Computed values

## KLaHf2O6 (Amm2)
MACE-MPA-0 (machine-learned potential) results
cell volume per atom: 14 A^3/atom

## Ba3Pb2 (P4_32_12)
DFT (PBEsol) results
cell volume per atom: 40 A^3/atom

## BC2N (Pmm2)
PBE+D3 results
cell volume per atom: 6 A^3/atom

## magnesium silicon nitride (MgSiN2) (R3m)
DFT-LDA results
cell volume per atom: 11 A^3/atom